## O4 Se1 Sn1 (space group Pc)
r2SCAN+rVV10 results
density ρ: 5.75 g/cm3
atomisation energy per atom: 4.13 eV atom⁻¹

## SrPbLuTaO6 (space group P21)
Meep, on r2SCAN with the gap of HSE06 results
extinction ratio of the wire-grid polariser at a wavelength of 193 nm: 36.6 dB
transmittance of the wire-grid polariser at a wavelength of 193 nm: 22 %

## Cs1 Ge1 Sb3 Sn2 (space group Pnma), temperature: 900, bands: hse06, carriers: electrons, doping: 19
AMSET without the carriers' screening of phonons (r2SCAN's bands fitted to HSE06's, with spin-orbit coupling) results
relative contribution of polar optical phonons to electron scattering in the pure crystal at 900 K: 78 %
intrinsic electron–polar-phonon scattering rate at 900 K: 119.2 per ps
n-type Seebeck coefficient S (10¹⁹ cm⁻³, 900 K, AMSET): -452 μV/K

## Ge11 N6 Sr14 (space group Pmn2_1)
r2SCAN+rVV10 results
current spin polarisation (positive for majority spin): 0.00 %
rms Fermi velocity: 4.36 10⁵ m/s
minimum plasma energy ħω_p over all directions: 0.24 eV
resistivity–mean free path product: 68.9 10⁻¹⁶ Ω m²
(ρλ)_min (best transport axis): 23.8 10⁻¹⁶ Ω m²
maximum plasma frequency: 3.25 eV

## Cs1 Ga1 Ge28 P4 (space group F-43m), temperature: 300, bands: hse06, carriers: electrons, doping: 19
phonons at Γ and the response to a field (r2SCAN+rVV10) results
static dielectric constant εs (AMSET input): 13.2
effective polar optical phonon energy ħω_po: 8 meV

## Nb8InSb (space group P4/m)
r2SCAN results
enthalpy of formation: -0.06 eV atom⁻¹

## (11-20)-oriented Ba2 O6 Pb1 Ta1 surface (space group R-3)
LDA results
γ_surf: 0.56 J m-2

## Ni1 Se1 Te1 (space group Pnma)
PBEsol results
bulk modulus B0: 90 GPa

## BiB2S4 (space group P4/nnc)
r2SCAN results
static dielectric constant κ: 14.8

## Ti5VC4 (space group C2/m), (100) surface
r2SCAN results
γ_surf: 1.76 J m-2

## In3SnO6 (space group Cmc21)
r2SCAN results
density ρ: 7.22 g/cm3
decomposition energy ΔEd (compound minus competing phases): 194 meV per atom
atomisation energy per atom: 4.36 eV atom⁻¹
DOS at the Fermi level: 0.11 per eV per atom

## Os4 Re1 Ti5 (space group R-3m)
PBEsol results
electrical resistivity due to phonon scattering at 300 K along the least resistive direction, with spin-orbit interaction: 7.36 micro-ohm cm
electrical resistivity anisotropy ratio (max/min) including spin-orbit coupling: 1.14
phonon-limited resistivity at 77 K from the Ziman formula, including spin-orbit coupling: 0.90 micro-ohm cm
phonon-limited (1/ρ)(dρ/dT) at T = 300 K (with SOC): 0.384 % per K
Drude scattering time τ at 300 K (with SOC): 31.4 fs
plasma frequency (PBEsol+SOC): 4.51 eV

## L-antimony(III) oxide fluoride
r2SCAN results
calculated electronic band gap: 3.61 eV

## (01-12)-oriented C3 Ga2 Ti5 surface (space group R-3m)
r2SCAN results
E_vac − EF: 3.89 eV

## Na3 O1 S3 V1 (space group Cmc2_1), temperature: 300
r2SCAN results
lattice thermal conductivity along the c axis at 300 K (BTE, r2SCAN): 1.62 W/m·K

## Ge1 O1 Tm1 (space group P-3m1)
r2SCAN with the gap of HSE06, with independent particles results
Im(ñ) of the film at 365 nm: 1.78
n_film(365 nm): 4.06